Computed values

compound & space group & case & functional & remark & surface formation energy [J/m²] \\
\hline
SrCdZn2O4 & I-42m & (102) surface & r²SCAN & - & 0.73 \\
Suzuki-type MgLi$_{6}$Br$_{8}$(110) slab & - & - & r²SCAN & - & 0.25 \\
Sc$_{5}$Te$_{3}$(11$\bar{2}$0) slab & P6$_{3}$/mcm & - & r2SCAN+rVV10 & - & 0.88 \\
ZrSi2-type HfSi$_{2}$(010) slab & - & - & r²SCAN & - & 1.83 \\
Rb2GeP2 & Ibam & (130) surface & r2SCAN+rVV10 & - & 0.31 \\
GaSc$_{3}$S$_{6}$(0001) slab & R3 & - & r²SCAN & - & 0.13 \\
orthorhombic CePdIn$_4$ & Cmcm & (110)-oriented surface & r²SCAN & - & 0.93 \\
Tl$_{2}$HgO(01$\bar{1}$8) slab & R3m & - & r²SCAN & - & 0.17 \\
Al$_{4}$SiO$_{8}$(101) slab & P$\bar{1}$ & - & r2SCAN+rVV10 & perhaps lowered by a distortion & 1.86 \\
L21 SnTiFe$_{2}$(221) slab & - & - & r²SCAN & - & 1.89 \\
BiSn3Te4 & R-3m & (0001) surface & r2SCAN+rVV10 & - & 0.31 \\
Os$_{4}$BaSb$_{12}$(110) slab & Im$\bar{3}$ & - & r²SCAN & - & 1.05 \\
KCuSe & P63/mmc & (11-23) surface & r2SCAN+rVV10 & - & 0.52 \\
BaCu4As3 & P4/mmm & (001) surface & r²SCAN & - & 0.65 \\
AuRh$_{2}$(01$\bar{1}$2) slab & P$\bar{3}$m1 & - & r²SCAN & - & 1.68 \\
In$_{2}$CuSe$_{4}$(100) slab & I$\bar{4}$ & - & r2SCAN+rVV10 & - & 0.46 \\
Zn$_{3}$Se$_{2}$S(33$\bar{1}$) slab & Cc & - & r²SCAN & - & 0.46 \\
WCaSr$_{2}$O$_{6}$(010) slab & P2$_{1}$/c & - & r²SCAN & perhaps lowered by a distortion & 1.12 \\
Bi$_{8}$Zn$_{3}$La$_{4}$(101) slab & I$\bar{4}$2m & - & r²SCAN & - & 0.55 \\
GaZn$_{2}$Ti$_{3}$(010) slab & Cmmm & - & GGA-PBEsol & - & 1.89 \\
Zr10Al3Sb3 & P-62m & (10-10) surface & r²SCAN & - & 1.62 \\
MoNb$_{2}$Ti$_{3}$(31$\bar{2}$) slab & C2/m & - & r²SCAN & - & 2.13 \\
MnCaSrO$_{4}$(211) slab & I4mm & - & r2SCAN+U & - & 1.35 \\
Ac2Ga2Te & R-3m & (01-18) surface & r2SCAN+rVV10 & - & 0.98 \\